Simulation summary

orthorhombic BaTiO₃, Ba-site vacancy
functional: DFT-HSE06
remark: By its imaginary polar vibration the perfect crystal would distort at 0 K, and these numbers are for the undistorted form
(2+/+) defect level above the top of the valence band: 0.90 eV
(2+/+) defect level below the bottom of the conduction band: 3.02 eV